When a Si dangling bond (backed by two Si and one O) near the interface of SiO2 on Si(001) under 1.5% biaxial compression (in the silicon, 0.8 Å away from interface 2) is calculated with TASK (remark: one site in one model; shallow levels aren't counted), the thermodynamically stable charge state with the Fermi level at the Si valence band maximum is 1 e and the stable charge state with the Fermi level at the conduction band minimum of Si is 0.00 e.